{"compound": "the Si-rich antiphase boundary on (1 1 1) with displacement vector 1/2[1 0 0] in fluorite NiSi2", "method": "r2SCAN meta-GGA", "excess volume per area (against the perfect crystal with as many atoms) [Å]": 0.35, "closest Si-Si approach [Å]": 2.41, "minimum Si-Ni distance [Å]": 2.28, "closest Ni-Ni approach [Å]": 3.79}